## Ti3TaC4 (Pm-3m, #221)
PBEsol results
formation energy: -0.94 eV per atom